First-principles data

DyTaO4 (C2/c), at 300 K / r²SCAN / frequency below which heat is carried in 100 nm grains (50%): 86 cm-1 / frequency below which heat is carried in 100 nm grains (90%): 363 cm-1